1. amorphous In-Zn-O with In:Zn = 1:2, Zn atom (bonded to 4 O at 1.88 to 1.96 Å), defect-free, quenched sample 4: DFT (r2SCAN) (remark: such values missed their lab check; a learned potential made the glass) nuclear quadrupole coupling constant C_Q of ⁶⁷Zn 18.9 MHz, electric-field-gradient (EFG) asymmetry η 0.69
2. amorphous indium gallium zinc oxide with an atomic ratio of In:Ga:Zn = 1:3:6, Zn atom (bonded to 4 O; 2.69 Å from the defect) at interstitial H (charge -1; as a hydroxyl; nearest metals Zn at 2.4 Å, In at 2.6 Å, Ga at 2.6 Å, Ga at 2.6 Å and Zn at 2.7 Å): HSE06 on r2SCAN geometries (remark: such values missed their lab check; a learned potential made the glass; metals trap two of the electrons, and in HSE06 such forms are almost never as stable as charge +1; the sign means little, as η is near 1) nuclear quadrupole coupling constant C_Q of ⁶⁷Zn 14.2 MHz
3. amorphous Ga-Zn-O with Ga:Zn = 1:5, Zn atom (bonded to 4 O; 3.82 Å from the defect) at an O vacancy holding two H (charge 0; as two H on metals; the missing O was bonded to 1 Ga and 3 Zn; nearest metals Ga at 1.8 Å, Zn at 2.0 Å, Zn at 2.7 Å, Zn at 2.8 Å and Zn at 3.1 Å): LAK on r2SCAN geometries (remark: such values missed their lab check; a learned potential made the glass) nuclear quadrupole coupling constant C_Q of ⁶⁷Zn 25.2 MHz
4. amorphous Ga-Zn oxide (Ga:Zn = 1:2), Zn atom (bonded to 4 O; 3.24 Å from the defect) at an O vacancy with one H 4.0 Å away (charge -1; as H on metal; the missing O was bonded to 1 Ga and 2 Zn; the metals nearest to the vacant site are Zn at 1.4 Å, Zn at 1.7 Å, Ga at 2.1 Å, Ga at 3.1 Å and Zn at 3.2 Å): DFT (r2SCAN) (remark: such values missed their lab check; a learned potential made the glass; metals trap two of the electrons, and in HSE06 such forms are almost never as stable as charge +1) nuclear quadrupole coupling constant C_Q of ⁶⁷Zn -21.7 MHz, electric-field-gradient (EFG) asymmetry η 0.80
5. amorphous indium gallium zinc oxide with an atomic ratio of In:Ga:Zn = 2:1:3, Zn atom (bonded to 4 O at 1.95 to 2.13 Å), defect-free, quenched sample 5: DFT (r2SCAN) (remark: such values missed their lab check; a learned potential made the glass) nuclear quadrupole coupling constant C_Q of ⁶⁷Zn 21.8 MHz, electric-field-gradient (EFG) asymmetry η 0.82
6. amorphous In-Zn-O with In:Zn = 1:5, Zn atom (bonded to 4 O at 1.94 to 2.01 Å) (the lower in coupling of 2 such), defect-free, quenched sample 6: HSE06 on r2SCAN geometries (remark: such values missed their lab check; a learned potential made the glass; the sign means little, as η is near 1) nuclear quadrupole coupling constant C_Q of ⁶⁷Zn -12.8 MHz
7. amorphous In-Zn-O with In:Zn = 1:3, Zn atom (bonded to 4 O; 3.79 Å from the defect) (the lower in coupling of 2 such) at an O vacancy with one H 3.4 Å away (charge -1; as H on metal; the missing O was bonded to 4 Zn; the metals nearest to the vacant site are In at 1.8 Å, Zn at 1.9 Å, Zn at 1.9 Å, Zn at 2.7 Å and Zn at 3.1 Å): LAK on r2SCAN geometries (remark: such values missed their lab check; a learned potential made the glass; it may ionize in a larger cell; metals trap two of the electrons, and in HSE06 such forms are almost never as stable as charge +1; the sign means little, as η is near 1) nuclear quadrupole coupling constant C_Q of ⁶⁷Zn -22.7 MHz
8. amorphous In-Zn oxide (In:Zn = 1:1), Zn atom (bonded to 5 O at 2.04 to 2.18 Å), defect-free, quenched sample 5: DFT (r2SCAN) (remark: such values missed their lab check; a learned potential made the glass) nuclear quadrupole coupling constant C_Q of ⁶⁷Zn -10.4 MHz, electric-field-gradient (EFG) asymmetry η 0.68